a-Al<sub>2</sub>O<sub>3</sub> with an OH site density of 7.2 sites/nm², HCOOH adsorbed, cell footprint 1.11 nm²; HSE06-D3(BJ)//r2SCAN+rVV10 (remark: not checked against measurements; includes a surface proton's move; one patch of a glass that a learned potential made; the slab has a lower form); molecular ΔE<sub>ads</sub> (negative for binding): -1.27 eV
gas-phase reaction WCl4(NMe2)2 → WCl3(NMe2)2 + Cl; CCSD(T)//PBE0-D3(BJ); reaction enthalpy for bond cleavage at 298 K: 254.4 kJ mol⁻¹
fcc Ir, Ir-vacancy-assisted migration of Ir-site Co, path: the lowest for long-range travel; PBEsol (remark: it may have changed its form; this method missed its lab check); lowest migration barrier over all orientations under -2% biaxial strain in the (111) plane: 2.399 eV; lowest migration barrier over all orientations under +2% biaxial strain in the (111) plane: 2.052 eV
the gas-phase oxidative addition Rh(C2H4)Cp + NH3 → RhH(C2H4)(NH2)Cp; ωB97X-D3(BJ); N···H distance for the cleaved bond in the product: 2.29 angstrom; Mayer bond index for the cleaved N-H bond in the product: 0.04; distance between the newly bonded Rh and N atoms in the product: 2.04 angstrom; Mayer bond order (MBO) of the newly formed Rh–N bond in the product: 0.90; distance between the newly bonded Rh and H atoms in the product: 1.53 angstrom; Mayer bond order (MBO) of the newly formed Rh–H bond in the product: 0.82
rearranged, fluorinated (10-10) surface of wurtzite ZnO with fluorine on it, after adsorbing 0.7 molecules of HF per square nanometer, simulation cell with a 1.34 nm² cross-section parallel to the surface; r2SCAN+rVV10 (remark: a rebuilt layer, which a real surface needn't reach; from a provisional projection); avg. ICOHP(O–Zn) before modification (intact back bonds, lifted surface O bound to 1 added H): -1.79 eV; mean ICOHP of unbroken O–Zn backbonds after surface modification (lifted surface O bound to 1 added H): -2.20 eV
amorphous In-Ga-Zn-O (In:Ga:Zn = 2:1:1), In atom (bonded to 5 O at 2.09 to 2.17 Å), non-defective cell, melt-quench realization 1; r2SCAN (remark: such values missed their lab check, which had only other elements; a learned potential made the glass); ¹¹⁵In NQCC (C_Q): 359 MHz; asymmetry η<sub>Q</sub> of the quadrupole coupling tensor: 0.41
gaseous WSF3⁻, singlet, anion of: trifluorosulfidotungsten; ωB97X-D3(BJ); zero point energy (ZPE): 0.205 eV; min. harmonic vib. freq.: 96 cm⁻¹; highest harmonic vibrational frequency: 644 cm⁻¹
insertion CrO<sub>2</sub>Cl<sub>2</sub>(g) + SiH<sub>2</sub>(g) → CrO<sub>2</sub>(SiH<sub>2</sub>Cl)Cl(g); CCSD(T)//ωB97X-D3(BJ) (remark: the same calculation in ωB97M-V missed its lab check on transition metals' reaction enthalpies; a large T1 diagnostic; a species has a lower, rearranged form); H(products) − H(reactants) at 298 K: -282.7 kJ mol⁻¹
a free-standing (111) film of 3 cation layers cut from monoclinic (P21/c) HfO2, with 4 × (O replaced by 2 F) on each face per 49 Å² cell; one-shot HSE06 on r2SCAN+rVV10 orbitals and geometries (remark: not checked against measurements; the k-mesh can miss a band edge); E<sub>vac</sub> − E<sub>VBM</sub> averaged over both surfaces: 10.69 eV; mean electron affinity of the two faces: 4.41 eV; calculated band gap (counting any surface states): 6.28 eV
zincblende AlAs, Si substitutional on As (Si<sub>As</sub>), charge -1, defect conc. 1E20 cm-3, w/o free-carrier scattering; r2SCAN + T-matrix and Boltzmann transport (remark: this method missed its lab check on dopants that give free carriers); average inverse relaxation time for phonon-defect scattering at 0.5 THz (mass term only): 0.0060 ns⁻¹; average inverse relaxation time for phonon-defect scattering at 1 THz (mass term only): 0.099 ns⁻¹; average inverse relaxation time for phonon-defect scattering at 1.5 THz (mass term only): 0.54 ns⁻¹; average inverse relaxation time for phonon-defect scattering at 2 THz (mass term only): 1.9 ns⁻¹; average inverse relaxation time for phonon-defect scattering at 3 THz (mass term only): 15 ns⁻¹; average inverse relaxation time for phonon-defect scattering at 4 THz (mass term only): 44 ns⁻¹
low-density amorphous InGaZnO<sub>4</sub> (5.53 g/cm³), In atom (neighbours O at 2.11, 2.16, 2.18, 2.20, 2.26 and 2.31 Å; nearest metal Ga at 3.18 Å), non-defective cell, melt-quench realization 3; r2SCAN (remark: not checked against measurements; a learned potential made the glass); In 1s binding energy shift in the initial-state approximation, relative to the In mean in the pristine film: 0.03 eV
clean Si(001)-2×1, strained by −1.5% in its plane, reaction Al (second layer) + Si (top layer) → Al (top layer) + Si (second layer) (direct exchange between the top two layers; the two bonded atoms swap places directly, with no adatom or vacancy to help), 2.29 nm² cell; transition-state theory on RPBE//r2SCAN+rVV10 (remark: not checked against measurements; the reference surface relaxed to a lower form); common logarithm of the reaction rate constant over the barrier (s⁻¹) at T = 400 °C: 5.8; common logarithm of the reaction rate constant over the barrier (s⁻¹) at T = 600 °C: 7.6; common logarithm of the reaction rate constant over the barrier (s⁻¹) at T = 800 °C: 8.7; common logarithm of the reaction rate constant over the barrier (s⁻¹) at T = 1000 °C: 9.5
[Si(C<sub>6</sub>H<sub>6</sub>O<sub>7</sub>)(OH)<sub>3</sub>]⁻(aq), trigonal bipyramidal, singlet, ligand bound by 1 alcohol O and 1 carboxyl O, protonated at carboxyl O ×2; ligand, in any protonation state: citrate; ωB97M-V/SMD//B3LYP-D4 with no outer waters; HOMO energy level (E<sub>HOMO</sub>): -10.124 eV; lowest unoccupied molecular orbital (LUMO) energy (state may be diffuse): 0.730 eV; gas-to-solution transfer energy (continuum solvent model): -276.2 kJ mol⁻¹; total dipole moment (COM origin): 5.26 D
dissociative electron attachment to gas-phase TiF<sub>4</sub>(AsH<sub>3</sub>) yielding TiF<sub>3</sub>(AsH<sub>3</sub>)⁻ + F; B2GP-PLYP-D3(BJ)//ωB97X-D3(BJ) (remark: not checked against measurements); 0 K thermochemical limit for the reaction: 4.81 eV
dissociation of adsorbed MoOBr into adsorbed MoBr and O on Mo(111); harmonic transition-state theory on RPBE//rev-vdW-DF2; decadic logarithm of the forward rate coefficient in s⁻¹ at 200 °C: 5.5; decadic logarithm of the forward rate coefficient in s⁻¹ at 300 °C: 6.8; decadic logarithm of the forward rate coefficient in s⁻¹ at 400 °C: 7.7; log10 of the backward rate constant in site⁻¹ s⁻¹ at 300 °C and unit coverages: 8.4
attack of HF(aq) that breaks the Si–N bond of Si(OH)<sub>3</sub>-NH<sub>2</sub> (a cluster representing silicon nitride), 3 additional explicit H₂O, etchant at 1 mol L⁻¹, associative reaction path; DLPNO-CCSD(T)/CBS//B3LYP-D4 plus ωB97M-V/SMD solvation (remark: this method missed its lab check; ωB97M-V's Si-N barriers are far below those from measured etch rates); activation free energy at 25 °C (largest rise from the reactants or any earlier minimum): 15.7 kJ mol⁻¹; log10 of the per-bond transition state theory rate in s⁻¹ at 25 °C in 1 M etchant: 10.0
polar o-ZrO<sub>2</sub> with 3.12% of the cations replaced by Sr and 1.56% of the O sites left vacant as compensation, ε = 0% (biaxial), (001) film, Zr<sub>31</sub>SrO<sub>63</sub> SQS supercell, uniform P reversal along the tetragonal-mediated path; LDA (remark: the same calculation in r2SCAN+rVV10 missed its lab check; real films switch at far lower fields); forward-switching intrinsic E<sub>c</sub>, from the steepest gradient of the energy–polarization path: 7.8 MV/cm; intrinsic switching field from the maximum slope of the energy path, backward: 4.3 MV/cm
CH<sub>3</sub>F_ad → CH<sub>3</sub>_ad + F_ad on TiSi<sub>2</sub>(021) (C49 phase, Si termination, axes b > c > a); rev-vdW-DF2 (remark: this method missed its lab check); activation energy from the adsorbed reactant: 0.84 eV; energy of the activated complex relative to the reactant in the gas phase: 0.64 eV
c-Si, O-vacancy pair (O<sub>i</sub>–V<sub>Si</sub>), μ<sub>tot</sub>(q = +1) = 1 μB, μ<sub>tot</sub>(q = 0) = 0 μB; DD-r2SCAN; (+1/0) CTL above the VBM: 0.09 eV; donor ionization energy (+1/0): 1.06 eV
Ga-Zn-O in the amorphous phase (Ga:Zn at. ratio 5:1), Ga atom (neighbours O at 1.87, 1.89, 1.92, 1.95 and 1.97 Å; nearest metal Ga at 2.82 Å; 4.1 Å from the defect) at an O vacancy (charge +1; the missing O was bonded to 3 Ga; nearest metals Ga at 2.0 Å, Ga at 2.4 Å, Ga at 2.5 Å, Ga at 3.1 Å and Zn at 3.5 Å); r2SCAN (remark: not checked against measurements; a learned potential made the glass; this method's Ga and In couplings were 30 to 70% too small in two measured radicals; the isotropic part lacks core polarization; this form is never the stable one in HSE06); ⁶⁹Ga isotropic hyperfine coupling constant: 44.9 MHz; smallest-magnitude principal value of the ⁶⁹Ga hyperfine tensor: 43.3 MHz; intermediate-magnitude principal component of the gallium-69 hyperfine interaction: 44.4 MHz; ⁶⁹Ga hyperfine tensor eigenvalue of greatest magnitude: 47.1 MHz
gas-phase reaction Si(CH3)3(OCH3) + Si(O)(OSiH3)2 → Si(CH3)3(OSi(OCH3)(OSiH3)2), second reactant: a molecular model of a silanone, which is an Si=O; surface modeled: silica; ωB97X-D3(BJ); Si···O distance for the cleaved bond in the product: 3.40 angstrom; Mayer bond index for the cleaved Si-O bond in the product: 0.00; Si-O distance (shorter new bond in the product): 1.63 Å; Si-O Mayer bond order (shorter new bond in the product): 1.23; Si-O distance (longer new bond in the product): 1.67 Å; Si-O Mayer bond order (longer new bond in the product): 1.01
adsorbate-free Cu(111) surface, ordered monolayer of the carboxylic acid C7HF5O2 (R-COOH → RCOO* + ½ H2, R = pentafluorophenyl), molecules packed at 2.6 per nm², 1 to a cell; BEEF-vdW on rev-vdW-DF2 geometries (remark: not checked against measurements); SAM formation energy per molecule vs the unfunctionalized surface and gas-phase precursor (negative if exothermic): -0.63 eV; bare-substrate work function: 4.99 eV
aqueous conversion of [YF4(H2O)3]⁻ (distorted capped trigonal prismatic, singlet) to [YF4(H2O)]⁻ (trigonal bipyramidal, singlet), liquid water as the balancing species; PBE0-D3(BJ)/SMD//B3LYP-D4 with no outer waters (remark: not checked against measurements); ΔG° at 25 °C: -16.4 kJ mol⁻¹
a single Co adatom on one layer of pseudomorphic Nb on Ta(110); r2SCAN+rVV10 (remark: functionals disagree on its spin; the added element's arrangement is assumed); shortest distance to an Nb atom at the transition state of the lowest-barrier hop: 2.43 angstrom; height above the topmost atom of the clean surface at the saddle point of the lowest-barrier hop: 1.88 angstrom; q<sub>Bader</sub>(TS), lowest-barrier hop: -0.46 e; size of the adatom's Hirshfeld spin moment at the activated state of the easiest hop: 1.88 μB